First-principles data

Calculations on Rb<sub>2</sub>NaGeBr<sub>5</sub> (space group Cmc2<sub>1</sub>) with r2SCAN+rVV10 yield an electric field gradient V<sub>zz</sub> at Na of 0.56 ×10²¹ V/m², an asymmetry parameter of the electric field gradient at Na of 0.08, a size of the Na NMR quadrupolar coupling C<sub>Q</sub> of 1.42 MHz, a maximum sodium nuclear quadrupole resonance (NQR) frequency of 0.710 MHz, an electric field gradient V<sub>zz</sub> at Ge of -3.48 ×10²¹ V/m² and an asymmetry parameter of the electric field gradient at Ge of 0.62.

Calculations on CaPd2Al (space group R-3m) with r²SCAN yield an electric field gradient V<sub>zz</sub> at Ca of -3.24 ×10²¹ V/m², an asymmetry parameter of the electric field gradient at Ca of 0.00, a size of the Ca NMR quadrupolar coupling C<sub>Q</sub> of 3.20 MHz, a maximum calcium nuclear quadrupole resonance (NQR) frequency of 0.686 MHz, an electric field gradient V<sub>zz</sub> at Pd of 7.27 ×10²¹ V/m² and an asymmetry parameter of the electric field gradient at Pd of 0.00.

Calculations on AuInZrS<sub>3</sub> (space group Cmcm) with r²SCAN yield an electric field gradient V<sub>zz</sub> at In of 13.2 ×10²¹ V/m², an asymmetry parameter of the electric field gradient at In of 0.75, a size of the In NMR quadrupolar coupling C<sub>Q</sub> of 247 MHz, a maximum indium nuclear quadrupole resonance (NQR) frequency of 39.2 MHz, an electric field gradient V<sub>zz</sub> at Zr of 5.08 ×10²¹ V/m² and an asymmetry parameter of the electric field gradient at Zr of 0.11.

With r²SCAN, we obtain for Hf3Ru3GeSi2 (space group P-62m) an electric field gradient V<sub>zz</sub> at Hf of -6.14 ×10²¹ V/m², an asymmetry parameter of the electric field gradient at Hf of 0.41, a size of the Hf NMR quadrupolar coupling C<sub>Q</sub> of 501 MHz, a maximum hafnium nuclear quadrupole resonance (NQR) frequency of 105 MHz, an electric field gradient V<sub>zz</sub> at Ru of 3.82 ×10²¹ V/m² and an asymmetry parameter of the electric field gradient at Ru of 0.16.

With r²SCAN, we obtain for Hg2Cd (space group I4/mmm) an electric field gradient V<sub>zz</sub> at Cd of -11.4 ×10²¹ V/m² and an asymmetry parameter of the electric field gradient at Cd of 0.00.

Calculations on ErCuS2 (space group Pnma) with r²SCAN yield an electric field gradient V<sub>zz</sub> at Cu of -3.09 ×10²¹ V/m², an asymmetry parameter of the electric field gradient at Cu of 0.08, a size of the Cu NMR quadrupolar coupling C<sub>Q</sub> of 16.4 MHz and a maximum copper nuclear quadrupole resonance (NQR) frequency of 8.22 MHz.

With r²SCAN, we obtain for TlPdIO<sub>6</sub> (space group P312) an electric field gradient V<sub>zz</sub> at O of -15.0 ×10²¹ V/m², an asymmetry parameter of the electric field gradient at O of 0.61, a size of the O NMR quadrupolar coupling C<sub>Q</sub> of 9.29 MHz and a maximum oxygen nuclear quadrupole resonance (NQR) frequency of 2.62 MHz.

With r2SCAN+rVV10, we obtain for YICl (space group C2/m) an electric field gradient V<sub>zz</sub> at Y of -2.18 ×10²¹ V/m², an asymmetry parameter of the electric field gradient at Y of 0.39, an electric field gradient V<sub>zz</sub> at I of 9.69 ×10²¹ V/m², an asymmetry parameter of the electric field gradient at I of 0.31, a size of the I NMR quadrupolar coupling C<sub>Q</sub> of 161 MHz and a maximum iodine nuclear quadrupole resonance (NQR) frequency of 47.5 MHz.

Calculations on Ca<sub>2</sub>Pt<sub>3</sub>O<sub>8</sub> (space group R-3m) with r²SCAN yield an electric field gradient V<sub>zz</sub> at Ca of -3.02 ×10²¹ V/m², an asymmetry parameter of the electric field gradient at Ca of 0.00, a size of the Ca NMR quadrupolar coupling C<sub>Q</sub> of 2.98 MHz and a maximum calcium nuclear quadrupole resonance (NQR) frequency of 0.639 MHz.

With r²SCAN, we obtain for Sr2PtSn (space group P21/m) an electric field gradient V<sub>zz</sub> at Sn of 6.75 ×10²¹ V/m² and an asymmetry parameter of the electric field gradient at Sn of 0.14.

With r²SCAN, we obtain for MgZn<sub>4</sub>Ge (space group F-43m) an electric field gradient V<sub>zz</sub> at Mg of 0.00 ×10²¹ V/m², an electric field gradient V<sub>zz</sub> at Zn of -2.59 ×10²¹ V/m², an asymmetry parameter of the electric field gradient at Zn of 0.00, a size of the Zn NMR quadrupolar coupling C<sub>Q</sub> of 7.64 MHz, a maximum zinc nuclear quadrupole resonance (NQR) frequency of 2.29 MHz and an electric field gradient V<sub>zz</sub> at Ge of 0.00 ×10²¹ V/m².

Calculations on C<sub>14</sub>H<sub>16</sub>CuN<sub>2</sub>O<sub>6</sub> (space group P2<sub>1</sub>/c) with r2SCAN+rVV10 yield an electric field gradient V<sub>zz</sub> at N of -5.98 ×10²¹ V/m², an asymmetry parameter of the electric field gradient at N of 0.18, a size of the N NMR quadrupolar coupling C<sub>Q</sub> of 2.95 MHz, a maximum nitrogen nuclear quadrupole resonance (NQR) frequency of 2.35 MHz, an electric field gradient V<sub>zz</sub> at Cu of -15.2 ×10²¹ V/m² and an asymmetry parameter of the electric field gradient at Cu of 0.09.

With r2SCAN+rVV10, we obtain for Ba2LaGaSe5 (space group Cmc21) an electric field gradient V<sub>zz</sub> at La of 1.68 ×10²¹ V/m², an asymmetry parameter of the electric field gradient at La of 0.51, a size of the La NMR quadrupolar coupling C<sub>Q</sub> of 8.39 MHz, a maximum lanthanum nuclear quadrupole resonance (NQR) frequency of 1.75 MHz, an electric field gradient V<sub>zz</sub> at Ga of -5.30 ×10²¹ V/m² and an asymmetry parameter of the electric field gradient at Ga of 0.10.

Calculations on ScZr<sub>3</sub>Nb (space group P-1) with r²SCAN yield an electric field gradient V<sub>zz</sub> at Sc of -1.07 ×10²¹ V/m², an asymmetry parameter of the electric field gradient at Sc of 0.77, a size of the Sc NMR quadrupolar coupling C<sub>Q</sub> of 5.68 MHz, a maximum scandium nuclear quadrupole resonance (NQR) frequency of 1.14 MHz, an electric field gradient V<sub>zz</sub> at Nb of -5.37 ×10²¹ V/m² and an asymmetry parameter of the electric field gradient at Nb of 0.04.

Calculations on Sr<sub>2</sub>Mg<sub>3</sub>ZnSn<sub>4</sub> (space group P-4m2) with r²SCAN yield an electric field gradient V<sub>zz</sub> at Sr of 2.49 ×10²¹ V/m², an asymmetry parameter of the electric field gradient at Sr of 0.29, a size of the Sr NMR quadrupolar coupling C<sub>Q</sub> of 18.3 MHz, a maximum strontium nuclear quadrupole resonance (NQR) frequency of 3.04 MHz, an electric field gradient V<sub>zz</sub> at Zn of -0.70 ×10²¹ V/m² and an asymmetry parameter of the electric field gradient at Zn of 0.00.

With r2SCAN+U, we obtain for Tl<sub>2</sub>MoCl<sub>2</sub>F<sub>4</sub> (space group C2/m) an electric field gradient V<sub>zz</sub> at Cl of 10.6 ×10²¹ V/m², an asymmetry parameter of the electric field gradient at Cl of 0.12, a size of the Cl NMR quadrupolar coupling C<sub>Q</sub> of 21.0 MHz, a maximum chlorine nuclear quadrupole resonance (NQR) frequency of 10.5 MHz, an electric field gradient V<sub>zz</sub> at F of 7.51 ×10²¹ V/m² and an asymmetry parameter of the electric field gradient at F of 0.70.

With r²SCAN, we obtain for MgAg7In2Sn2 (space group I4/mmm) an electric field gradient V<sub>zz</sub> at In of -10.9 ×10²¹ V/m², an asymmetry parameter of the electric field gradient at In of 0.00, a size of the In NMR quadrupolar coupling C<sub>Q</sub> of 203 MHz, a maximum indium nuclear quadrupole resonance (NQR) frequency of 33.8 MHz, an electric field gradient V<sub>zz</sub> at Sn of -7.71 ×10²¹ V/m² and an asymmetry parameter of the electric field gradient at Sn of 0.02.

Calculations on Rb<sub>3</sub>Sc(BO<sub>3</sub>)<sub>2</sub> (space group P-3m1) with r²SCAN yield an electric field gradient V<sub>zz</sub> at Sc of 1.73 ×10²¹ V/m², an asymmetry parameter of the electric field gradient at Sc of 0.00, a size of the Sc NMR quadrupolar coupling C<sub>Q</sub> of 9.20 MHz, a maximum scandium nuclear quadrupole resonance (NQR) frequency of 1.97 MHz, an electric field gradient V<sub>zz</sub> at B of 2.65 ×10²¹ V/m² and an asymmetry parameter of the electric field gradient at B of 0.00.

With r²SCAN, we obtain for Ti<sub>4</sub>VPd (space group C2/m) an electric field gradient V<sub>zz</sub> at V of 3.56 ×10²¹ V/m², an asymmetry parameter of the electric field gradient at V of 0.50, a size of the V NMR quadrupolar coupling C<sub>Q</sub> of 4.47 MHz, a maximum vanadium nuclear quadrupole resonance (NQR) frequency of 0.933 MHz, an electric field gradient V<sub>zz</sub> at Pd of 8.22 ×10²¹ V/m² and an asymmetry parameter of the electric field gradient at Pd of 0.56.

With r²SCAN, we obtain for Rb<sub>2</sub>Ag(CO<sub>3</sub>)<sub>2</sub> (space group C2/m) an electric field gradient V<sub>zz</sub> at Rb of 2.66 ×10²¹ V/m², an asymmetry parameter of the electric field gradient at Rb of 0.93, a size of the Rb NMR quadrupolar coupling C<sub>Q</sub> of 8.60 MHz, a maximum rubidium nuclear quadrupole resonance (NQR) frequency of 4.88 MHz, an electric field gradient V<sub>zz</sub> at Ag of 7.48 ×10²¹ V/m² and an asymmetry parameter of the electric field gradient at Ag of 0.27.

With r²SCAN, we obtain for BaSr<sub>2</sub>ZnO<sub>4</sub> (space group Cmcm) an electric field gradient V<sub>zz</sub> at Ba of -4.42 ×10²¹ V/m², an asymmetry parameter of the electric field gradient at Ba of 0.09, a size of the Ba NMR quadrupolar coupling C<sub>Q</sub> of 25.2 MHz, a maximum barium nuclear quadrupole resonance (NQR) frequency of 12.6 MHz, an electric field gradient V<sub>zz</sub> at Sr of 1.47 ×10²¹ V/m² and an asymmetry parameter of the electric field gradient at Sr of 0.22.

Calculations on NiCuAl (space group P63/mmc) with r²SCAN yield an electric field gradient V<sub>zz</sub> at Ni of 1.37 ×10²¹ V/m², an asymmetry parameter of the electric field gradient at Ni of 0.00, a size of the Ni NMR quadrupolar coupling C<sub>Q</sub> of 5.35 MHz, a maximum nickel nuclear quadrupole resonance (NQR) frequency of 2.68 MHz, an electric field gradient V<sub>zz</sub> at Cu of -2.31 ×10²¹ V/m² and an asymmetry parameter of the electric field gradient at Cu of 0.00.

With r²SCAN, we obtain for TiTa<sub>2</sub>Sn (space group P4/mmm) an electric field gradient V<sub>zz</sub> at Ti of -7.99 ×10²¹ V/m², an asymmetry parameter of the electric field gradient at Ti of 0.00, a size of the Ti NMR quadrupolar coupling C<sub>Q</sub> of 47.7 MHz, a maximum titanium nuclear quadrupole resonance (NQR) frequency of 10.2 MHz, an electric field gradient V<sub>zz</sub> at Ta of -20.5 ×10²¹ V/m² and an asymmetry parameter of the electric field gradient at Ta of 0.37.

With r²SCAN, we obtain for Ba2SrIn3 (space group Cmmm) an electric field gradient V<sub>zz</sub> at Sr of 1.81 ×10²¹ V/m², an asymmetry parameter of the electric field gradient at Sr of 0.15, a size of the Sr NMR quadrupolar coupling C<sub>Q</sub> of 13.4 MHz and a maximum strontium nuclear quadrupole resonance (NQR) frequency of 2.23 MHz.